Simulation summary

Task: estimate the rev-vdW-DF2//r2SCAN+rVV10 result for the reaction Sn (adatom) + Si (top layer) → Sn (top layer) + Si (adatom) (incorporation of an adatom) on adsorbate-free Si(001)-(2×1) (surface cell area 2.36 nm²) (remark: not checked against measurements).
Answer: incorporation energy (negative if favourable) 0.22 eV

Q: What does r2SCAN+rVV10 give for the reaction As (adatom) + Si (top layer) → As (top layer) + Si (adatom) (incorporation of an adatom) on clean strained-Si (001) surface (2×1, −3.0% in-plane strain) (surface cell area 2.22 nm²) (remark: not checked against measurements)?
A: The incorporation energy (negative if favourable) is -0.47 eV.